DFT results

Compound; Case; Functional; Remark; Result
Ga-Zn-O in the amorphous phase (Ga:Zn at. ratio 1:1); "O atom (bonded to 1 Ga and 2 Zn; 3.82 Å from the defect) at interstitial H (charge -1; as a hydroxyl; nearest metals Ga at 2.5 Å, Zn at 2.6 Å, Zn at 2.7 Å, Ga at 2.7 Å and Ga at 3.6 Å)"; DFT (r2SCAN); "such values missed their lab check; a learned potential made the glass; metals trap two of the electrons; includes a lasting rearrangement of the glass; the sign means little, as η is near 1"; "quadrupole coupling C_Q of ¹⁷O 3.75 MHz; field-gradient asymmetry η 0.95"
amorphous Ga-Zn oxide (Ga:Zn = 5:1); O atom (bonded to 2 Ga and 1 Zn at 1.84 to 1.95 Å), defect-free, quenched sample 4; LAK on r2SCAN geometries; "such values missed their lab check; a learned potential made the glass"; quadrupole coupling C_Q of ¹⁷O 5.23 MHz
amorphous multicomponent oxide with In, Ga and Zn cations in a mole ratio of 2:3:1; "O atom (bonded to 1 In and 2 Ga; 2.99 Å from the defect) at interstitial H (charge -1; as H on metal; nearest metals In at 1.9 Å, In at 1.9 Å, In at 2.8 Å, Ga at 3.0 Å and Ga at 3.1 Å)"; DFT (r2SCAN); "such values missed their lab check; a learned potential made the glass; usually not the lowest form at this charge; includes a lasting rearrangement of the glass"; "quadrupole coupling C_Q of ¹⁷O 4.74 MHz; field-gradient asymmetry η 0.53"
amorphous multicomponent oxide with In, Ga and Zn cations in a mole ratio of 1:3:6; O atom (bonded to 1 Ga and 3 Zn at 1.84 to 2.35 Å), defect-free, quenched sample 5; LAK on r2SCAN geometries; "such values missed their lab check; a learned potential made the glass; the sign means little, as η is near 1"; quadrupole coupling C_Q of ¹⁷O -2.51 MHz
In-Ga-O in the amorphous phase (In:Ga at. ratio 1:5); "O atom (bonded to 4 Ga; 2.83 Å from the defect) at an O vacancy holding one H (charge -1; as H on metal; the missing O was bonded to 1 In and 2 Ga; nearest metals Ga at 1.4 Å, Ga at 1.6 Å, In at 2.4 Å, Ga at 2.8 Å and Ga at 3.4 Å)"; DFT (r2SCAN); "such values missed their lab check; a learned potential made the glass; metals trap two of the electrons, and in HSE06 such forms are almost never as stable as charge +1"; "quadrupole coupling C_Q of ¹⁷O 2.20 MHz; field-gradient asymmetry η 0.69"
In-Zn-O in the amorphous phase (In:Zn at. ratio 5:1); O atom (bonded to 4 In at 2.08 to 2.50 Å), defect-free, quenched sample 6; LAK on r2SCAN geometries; "such values missed their lab check; a learned potential made the glass"; quadrupole coupling C_Q of ¹⁷O 3.18 MHz
In-Ga-O in the amorphous phase (In:Ga at. ratio 2:1); "O atom (bonded to 1 In and 2 Ga; 3.15 Å from the defect) at an O vacancy (charge +2; the missing O was bonded to 2 In and 1 Ga; nearest metals Ga at 1.9 Å, In at 2.5 Å, In at 2.8 Å, In at 3.2 Å and In at 3.6 Å)"; LAK on r2SCAN geometries; "such values missed their lab check; a learned potential made the glass; includes a lasting rearrangement of the glass"; quadrupole coupling C_Q of ¹⁷O 5.40 MHz
amorphous multicomponent oxide with In, Ga and Zn cations in a mole ratio of 3:1:1; "O atom (bonded to 4 In; 2.53 Å from the defect) at an O vacancy with one H 3.9 Å away (charge -1; as H on metal; the missing O was bonded to 2 In and 1 Zn; the metals nearest to the vacant site are Ga at 1.1 Å, Zn at 1.8 Å, Zn at 2.0 Å, In at 3.3 Å and Zn at 3.4 Å)"; HSE06 on r2SCAN geometries; "such values missed their lab check; a learned potential made the glass; it may ionize in a larger cell; metals trap two of the electrons, and in HSE06 such forms are almost never as stable as charge +1"; quadrupole coupling C_Q of ¹⁷O 2.02 MHz
amorphous multicomponent oxide with In, Ga and Zn cations in a mole ratio of 5:1:6; O atom (bonded to 3 In and 1 Zn at 2.05 to 2.24 Å), defect-free, quenched sample 6; r2SCAN with semicore states; "such values missed their lab check; a learned potential made the glass"; quadrupole coupling C_Q of ¹⁷O 2.40 MHz
In-Ga-O in the amorphous phase (In:Ga at. ratio 1:2); O atom (bonded to 1 In and 3 Ga at 1.83 to 2.60 Å), defect-free, quenched sample 4; r2SCAN with semicore states; "such values missed their lab check; a learned potential made the glass; the sign means little, as η is near 1"; quadrupole coupling C_Q of ¹⁷O 2.76 MHz
amorphous multicomponent oxide with In, Ga and Zn cations in a mole ratio of 1:1:2; "O atom (bonded to 4 Zn; 3.08 Å from the defect) at interstitial H (charge +1; as a hydroxyl; nearest metals Zn at 2.4 Å, In at 2.6 Å, In at 2.7 Å, Zn at 2.9 Å and Zn at 3.0 Å)"; LAK on r2SCAN geometries; "such values missed their lab check; a learned potential made the glass"; quadrupole coupling C_Q of ¹⁷O 2.39 MHz
a-InGaZnO4; "O atom (bonded to 1 In and 3 Zn; 3.52 Å from the defect) at an O vacancy with one H 2.2 Å away (charge -1; as H on metal; the missing O was bonded to 1 In, 1 Ga and 1 Zn; the metals nearest to the vacant site are In at 1.6 Å, Ga at 1.7 Å, Zn at 2.5 Å, Zn at 2.7 Å and Ga at 3.7 Å)"; DFT (r2SCAN); "such values missed their lab check; a learned potential made the glass; metals trap two of the electrons, and in HSE06 such forms are almost never as stable as charge +1"; "quadrupole coupling C_Q of ¹⁷O 1.43 MHz; field-gradient asymmetry η 0.62"
Ga-Zn-O in the amorphous phase (Ga:Zn at. ratio 2:1); "O atom (bonded to 2 Ga and 1 Zn; 3.93 Å from the defect) at interstitial H (charge -1; as a hydroxyl; nearest metals Ga at 2.3 Å, Zn at 2.4 Å, Ga at 2.5 Å, Ga at 2.5 Å and Zn at 2.7 Å)"; DFT (r2SCAN); "such values missed their lab check; a learned potential made the glass; metals trap two of the electrons; includes a lasting rearrangement of the glass"; "quadrupole coupling C_Q of ¹⁷O 5.74 MHz; field-gradient asymmetry η 0.28"
amorphous multicomponent oxide with In, Ga and Zn cations in a mole ratio of 4:1:1; O atom (bonded to 3 In and 1 Zn at 2.00 to 2.17 Å), defect-free, quenched sample 6; r2SCAN with semicore states; "such values missed their lab check; a learned potential made the glass"; quadrupole coupling C_Q of ¹⁷O 1.92 MHz
amorphous multicomponent oxide with In, Ga and Zn cations in a mole ratio of 1:3:2; "O atom (bonded to 2 In and 2 Ga; 2.97 Å from the defect) (the higher in coupling of 2 such) at interstitial H (charge -1; as a hydroxyl; nearest metals Zn at 2.7 Å, Ga at 2.7 Å, Ga at 2.9 Å, In at 2.9 Å and Ga at 3.2 Å)"; LAK on r2SCAN geometries; "such values missed their lab check; a learned potential made the glass; metals trap two of the electrons, and in HSE06 such forms are almost never as stable as charge +1"; quadrupole coupling C_Q of ¹⁷O 1.35 MHz
Ga-Zn-O in the amorphous phase (Ga:Zn at. ratio 1:2); O atom (bonded to 1 Ga and 3 Zn at 1.88 to 2.17 Å), defect-free, quenched sample 3; LAK on r2SCAN geometries; "such values missed their lab check; a learned potential made the glass"; quadrupole coupling C_Q of ¹⁷O 4.52 MHz